DFT results

1. Ti2Sn (space group #194): OFR2 (remark: doubtful) electronic density of states near the Fermi level (within about 0.2 eV) 0.494 states/eV per atom